Simulation summary

| Compound | System | Theory | Interatomic distance across the newly formed N–Si bond in the relaxed product [Å] |
|---|---|---|---|
| (2×1)-reconstructed Si(100) with each dimer capped by one OH and one H (OH groups all on the same side of the row) | reaction Si-H* + aniline → Si-NHPh* + H2, simulation cell cross-section 1.18 nm² | r²SCAN+rVV10 | 1.76 |